Simulation summary

the second transition state of H3PO4-aided water attack on the silicon nitride model cluster Si(NHSiH3)2(NH2)-NHSiH3 in aqueous solution (Si–N cleavage pathway) (3 further explicit waters, etchant at 1 mol/L, associative path; at this point: 2 H transfers) was studied in B3LYP-D4/C-PCM, where its Si-N distance (bond to the leaving group) equals 1.819 Å and its magnitude of the imaginary frequency equals 908 cm-1.

Within B3LYP-D4/C-PCM, the seventh transition state in the aqueous cleavage of the Si-N bond of Si(NH2)3-N(SiH3)2 (a cluster model of silicon nitride) by water (helped by NH4⁺) (3 further explicit waters, etchant at 1 mol/L, associative path; at this point: Si-N breaks) is found to have a Si-N distance (bond to the leaving group) of 2.533 Å and a magnitude of the imaginary frequency of 117 cm-1.

Within B3LYP-D4/C-PCM, the first intermediate in the aqueous cleavage of the Si-N bond of Si(NH2)3-N(SiH3)2 (a cluster model of silicon nitride) by HF with H3PO4 (3 further explicit waters, etchant at 1 mol/L, its parts already together, associative path; at this point: adduct) is found to have a Si-N distance (bond to the leaving group) of 1.745 Å, a Si-F distance (new bond) of 1.736 Å and an angle between the new bond and the bond to the leaving group of 93 degrees.

the first transition state in the aqueous cleavage of the Si-N bond of Si(OH)3-N(SiH3)2 (a cluster model of silicon nitride) by OH⁻ with N(CH3)4⁺ (3 further explicit waters, etchant at 1 mol/L, its parts already together, associative path; at this point: Si-O forms) was studied in B3LYP-D4/C-PCM, where its Si-N distance (bond to the leaving group) equals 1.768 Å, its magnitude of the imaginary frequency equals 175 cm-1, its Si-O distance (forming bond) equals 2.383 Å and its angle between the forming bond and the bond to the leaving group equals 177 degrees.

the third transition state in the aqueous cleavage of the Si-N bond of Si(NHSiH3)(OSiH3)(OH)-NHSiH3 (a cluster model of silicon oxynitride) by HF2⁻ (3 further explicit waters, etchant at 1 mol/L, associative path; at this point: Si-N breaks) was studied in B3LYP-D4/C-PCM, where its Si-N distance (bond to the leaving group) equals 2.528 Å and its magnitude of the imaginary frequency equals 131 cm-1.

Within B3LYP-D4/C-PCM, the intermediate in the aqueous cleavage of the Si-N bond of Si(OH)3-NHSi(CH3)3 (a cluster model of SiCN) by water (3 further explicit waters, in pure water, associative path; at this point: adduct) is found to have a Si-N distance (bond to the leaving group) of 1.981 Å.

the fourth transition state in the aqueous cleavage of the Si-N bond of Si(NHSiH3)2F-NHSiH3 (a cluster model of silicon nitride) by acid hydrolysis with H3O⁺ (3 further explicit waters, etchant at 1 mol/L, associative path; at this point: Si-N breaks) was studied in B3LYP-D4/C-PCM, where its Si-N distance (bond to the leaving group) equals 2.612 Å and its magnitude of the imaginary frequency equals 98 cm-1.

Within B3LYP-D4/C-PCM, the first transition state in the aqueous cleavage of the Si-N bond of SiCl(OH)2-NHSiH3 (a cluster model of nitride with leftover Cl) by HF with H3O⁺ (3 further explicit waters, etchant at 1 mol/L, its parts already together, associative path; at this point: Si-F forms) is found to have a Si-N distance (bond to the leaving group) of 1.854 Å, a magnitude of the imaginary frequency of 150 cm-1, a Si-F distance (forming bond) of 2.480 Å and an angle between the forming bond and the bond to the leaving group of 174 degrees.

the first TS along the Si-N cleavage path for attack of HF on the silicon nitride model cluster Si(NHSiH3)2F-NHSiH3 (solvent: water) (3 further explicit waters, etchant at 1 mol/L, associative path; at this point: Si-F forms and 2 H transfers) was studied in B3LYP-D4/C-PCM, where its Si-N distance (bond to the leaving group) equals 1.710 Å, its magnitude of the imaginary frequency equals 52 cm-1, its Si-F distance (forming bond) equals 2.493 Å and its angle between the forming bond and the bond to the leaving group equals 78 degrees.

the first TS of Si-N bond scission by the H2F3⁻ ion in aqueous solution (Si(NHSiH3)2F-NHSiH3 cluster model of silicon nitride) (3 further explicit waters, etchant at 1 mol/L, associative path; at this point: Si-F forms and H transfer) was studied in B3LYP-D4/C-PCM, where its Si-N distance (bond to the leaving group) equals 1.709 Å, its magnitude of the imaginary frequency equals 146 cm-1, its Si-F distance (forming bond) equals 2.504 Å and its angle between the forming bond and the bond to the leaving group equals 79 degrees.

the fourth transition state in the aqueous cleavage of the Si-N bond of Si(NH2)3-NH2 (a cluster model of silicon nitride) by water (helped by acetic acid) (3 further explicit waters, etchant at 1 mol/L, associative path; at this point: Si-N breaks) was studied in B3LYP-D4/C-PCM, where its Si-N distance (bond to the leaving group) equals 2.946 Å and its magnitude of the imaginary frequency equals 96 cm-1.

Within B3LYP-D4/C-PCM, the first TS along the Si-N cleavage path for attack of HF on the silicon nitride model cluster Si(OH)2F-NHSiH3 (solvent: water) (3 further explicit waters, etchant at 1 mol/L, associative path; at this point: Si-F forms and 2 H transfers) is found to have a Si-N distance (bond to the leaving group) of 1.721 Å, a magnitude of the imaginary frequency of 153 cm-1, a Si-F distance (forming bond) of 2.348 Å and an angle between the forming bond and the bond to the leaving group of 80 degrees.

the first intermediate in the aqueous cleavage of the Si-N bond of Si(NH2)2F-NHSiH3 (a cluster model of silicon nitride) by HF2⁻ (2 further explicit waters, etchant at 1 mol/L, associative path; at this point: adduct) was studied in B3LYP-D4/C-PCM, where its Si-N distance (bond to the leaving group) equals 1.747 Å.

Within B3LYP-D4/C-PCM, the fourth transition state in the aqueous cleavage of the Si-N bond of Si(SiH3)(NH2)2-NHSiH3 (a cluster model of silicon-rich nitride) by HF (3 further explicit waters, etchant at 1 mol/L, associative path; at this point: H transfer) is found to have a Si-N distance (bond to the leaving group) of 1.942 Å and a magnitude of the imaginary frequency of 799 cm-1.

Within B3LYP-D4/C-PCM, the fourth transition state in the aqueous cleavage of the Si-N bond of SiF3-NHSiH3 (a cluster model of silicon nitride) by water (helped by H2SO4) (3 further explicit waters, etchant at 1 mol/L, its parts already together, associative path; at this point: 2 H transfers) is found to have a Si-N distance (bond to the leaving group) of 1.948 Å and a magnitude of the imaginary frequency of 616 cm-1.

the sixth transition state in the aqueous cleavage of the Si-N bond of Si(NH2)F2-NHSiH3 (a cluster model of silicon nitride) by F⁻ (3 further explicit waters, etchant at 1 mol/L, associative path; at this point: H transfer) was studied in B3LYP-D4/C-PCM, where its Si-N distance (bond to the leaving group) equals 2.027 Å and its magnitude of the imaginary frequency equals 1017 cm-1.